Simulation summary

Formula & Space group & Case & Method & Remark & Result \\
\hline
IrO2 & P4_2/mnm & Na_i defect & optB86b-vdW on r²SCAN geometries & not checked against measurements & solution energy of Na relative to bulk Na 1.26 eV \\
W_i in amorphous Ta3N5 & - & charge +4, Fermi level at mid-gap, mean over cells' lowest sites & HSE06 on r²SCAN geometries & not checked against measurements; a learned potential made the glass; charge or spin leaves the guest in some cells; the glass settled further in some cells; an electronic state is unsure & solution energy referenced to the isolated W atom -11.70 eV \\
HfC & Fm-3m & Rh_i defect & PBEsol on r²SCAN geometries & not checked against measurements; it pushes an atom of C off its site & solution energy of Rh relative to bulk Rh 7.24 eV \\
Ti5Si3 & P6_3/mcm & boron trapped by the titanium vacancy, the lowest of the inequivalent Ti sites, B next to 1 Si and 8 Ti, one Si atom moved from its own site to a site of Ti, including the vacancy's formation, B taken from B2H6 with release of H2, removed Ti referred to the pure element & RPBE on rescaled r²SCAN geometries & not checked against measurements; a site further from the vacancy may bind it more & solution energy without ZPE correction 2.78 eV; solution energy with zero-point vibrational energy (ZPVE) evaluated at the r2SCAN level 2.43 eV \\
TiSi2O6 in non-crystalline form & - & one Xe atom, at one cell's lowest site, centred 3.06 Å from the nearest atom of the undisturbed glass, closest contact Xe to O 3.22 Å & rev-vdW-DF2 on r²SCAN+rVV10 geometries & not checked against measurements; a learned potential made the glass & incorporation energy E_inc (free-gas reference, negative means bound) -0.15 eV \\
Ni_i in amorphous La2Si2O7 & - & charge -1, Fermi level at mid-gap, mean over cells' lowest sites & r²SCAN+rVV10 on r²SCAN geometries & not checked against measurements; a learned potential made the glass & solution energy referenced to bulk Ni 3.30 eV; solution energy referenced to the isolated Ni atom -1.55 eV \\
ZrSiO4 in non-crystalline form & - & one triplet O2 molecule, at one cell's lowest site, centred 2.43 Å from the nearest atom of the undisturbed glass, closest contact O to O 2.44 Å & PBE0-D3(BJ) on r²SCAN+rVV10 geometries & not checked against measurements; a learned potential made the glass; the search can miss sites where the gas takes an electron or reacts & incorporation energy E_inc (free-gas reference, negative means bound) 0.34 eV \\
Ir_i in amorphous La2Hf2O7 & - & charge +3, Fermi level at mid-gap, mean over cells' lowest sites & r²SCAN & not checked against measurements; a learned potential made the glass; the glass settled further in some cells & solution energy referenced to bulk Ir 3.89 eV; solution energy referenced to the isolated Ir atom -3.21 eV \\
V2AlC & P63/mmc & Bi on Al's site & r²SCAN & not checked against measurements; may not be converged with the cell's size & solution energy of Bi relative to bulk Bi and bulk Al 2.00 eV \\
ZrN & Fm-3m & Ge on Zr's site & r²SCAN & not checked against measurements & solution energy of Ge relative to bulk Ge and bulk Zr 5.70 eV \\
Ti3SiC2 & P6_3/mmc & Zn_C defect & PBEsol on r²SCAN geometries & not checked against measurements & solution energy of Zn relative to bulk Zn and diamond 4.87 eV \\
dititanium nitride & P4$_{2}$/mnm & K-for-Ti substitution & RPBE on r²SCAN geometries & not checked against measurements & solution energy of K relative to bulk K and bulk Ti 6.71 eV \\